Simulation summary

PBEsol gives Cu5Si10Ge2P13 (space group Cm) (far pair) a pairwise interaction energy ΔE_int (positive = repulsive) of -0.323 eV.
PBEsol+SOC predicts that Fe4MnSi7 (space group I4/mmm) (intermediate defect pair) (remark: doubtful: it includes the strain energy of another functional's geometry) has a pairwise interaction energy ΔE_int (positive = repulsive) of 0.521 eV.
MACE-MPA-0+D3(BJ) (machine-learned potential) gives SbSe11Cl6 (space group Cm) (dopants far apart) (remark: doubtful: the cells may differ in a second way, such as a distortion that only some of them made, so their differences needn't come from the stated change) a pairwise interaction energy ΔE_int (positive = repulsive) of -0.521 eV.
r2SCAN gives Lu2V2SeO7 (space group P1) (intermediate defect pair) (remark: doubtful) a pairwise interaction energy ΔE_int (positive = repulsive) of -1.466 eV.
HSE06 gives Ti4Ag2Al9Fe (space group Cm) (near configuration) (remark: doubtful: it includes the strain energy of another functional's geometry) a pairwise interaction energy ΔE_int (positive = repulsive) of 0.606 eV.
SCAN+rVV10 gives MgCd5Zn6S9Se3 (space group Cm) (dopants far apart) (remark: doubtful: it includes the strain energy of another functional's geometry) a pairwise interaction energy ΔE_int (positive = repulsive) of 0.200 eV.
HSE06 gives K8Au2TeCl5 (space group Cmmm) (dopants far apart) (remark: doubtful: it includes the strain energy of another functional's geometry) a pairwise interaction energy ΔE_int (positive = repulsive) of -0.383 eV.
TM predicts that Ca5LaAg4Ga2 (space group I4mm) (dopants far apart) (remark: doubtful: it includes the strain energy of another functional's geometry) has a pairwise interaction energy ΔE_int (positive = repulsive) of -0.298 eV.
r2SCAN predicts that Li2Ga22Ge3 (space group P1) (dopants far apart) (remark: doubtful: it includes the strain energy of another functional's geometry) has a pairwise interaction energy ΔE_int (positive = repulsive) of -0.282 eV.
PBEsol gives In2AlGa5As6Sb2 (space group P3m1) (dopants far apart) a pairwise interaction energy ΔE_int (positive = repulsive) of -0.208 eV.
r2SCAN+D3(BJ)-ATM predicts that Mg4Al2Ta2SeN7 (space group Cc) (intermediate defect pair) (remark: doubtful: it includes the strain energy of another functional's geometry) has a pairwise interaction energy ΔE_int (positive = repulsive) of -0.600 eV.
HSE06+D3(BJ) gives Bi3Sb9Se10Cl2Te6 (space group P1) (near configuration) (remark: doubtful: it includes the strain energy of another functional's geometry) a pairwise interaction energy ΔE_int (positive = repulsive) of -0.190 eV.
r2SCAN+SOC predicts that Nb4TaIr11 (space group P4/mmm) (intermediate defect pair) (remark: doubtful: it includes the strain energy of another functional's geometry) has a pairwise interaction energy ΔE_int (positive = repulsive) of -0.287 eV.
HSE06 predicts that Ti9In2Pd16 (space group Cm) (near configuration) (remark: doubtful: it includes the strain energy of another functional's geometry) has a pairwise interaction energy ΔE_int (positive = repulsive) of 0.893 eV.
r2SCAN+SOC gives CuPd7Ag10 (space group P-1) (close pair) (remark: doubtful: it includes the strain energy of another functional's geometry) a pairwise interaction energy ΔE_int (positive = repulsive) of 0.068 eV.
rVV10 predicts that Ta9As2Te16 (space group P1) (far pair) (remark: doubtful: the cells may differ in a second way, such as a distortion that only some of them made, so their differences needn't come from the stated change) has a pairwise interaction energy ΔE_int (positive = repulsive) of 0.152 eV.
HSE12s gives Cs8SeCl5Br2 (space group P2/m) (dopants far apart) (remark: doubtful: it includes the strain energy of another functional's geometry) a pairwise interaction energy ΔE_int (positive = repulsive) of -0.001 eV.
HSE06 gives Si27PC4 (space group P1) (near configuration) (remark: doubtful: it includes the strain energy of another functional's geometry) a pairwise interaction energy ΔE_int (positive = repulsive) of 0.765 eV.
PBEsol predicts that Ga13Pb2As12Sb3 (space group Cm) (dopants far apart) has a pairwise interaction energy ΔE_int (positive = repulsive) of 0.210 eV.
HSE06 predicts that Y8SbB18 (space group C2/m) (near configuration) (remark: doubtful: it includes the strain energy of another functional's geometry) has a pairwise interaction energy ΔE_int (positive = repulsive) of 0.069 eV.
optB88-vdW gives Mg4Pd9AuP4 (space group Cm) (near configuration) (remark: doubtful: it includes the strain energy of another functional's geometry) a pairwise interaction energy ΔE_int (positive = repulsive) of 0.710 eV.
r2SCAN+SOC gives W8Ge2GaSi13 (space group I4mm) (near configuration) (remark: doubtful: it includes the strain energy of another functional's geometry) a pairwise interaction energy ΔE_int (positive = repulsive) of 0.136 eV.
r2SCAN gives Ba4Mg2AsO5 (space group P1) (middle pair) (remark: doubtful) a pairwise interaction energy ΔE_int (positive = repulsive) of -2.326 eV.
r2SCAN gives Sr2TaNb4CO8 (space group Imma) (near configuration) (remark: doubtful) a pairwise interaction energy ΔE_int (positive = repulsive) of 1.513 eV.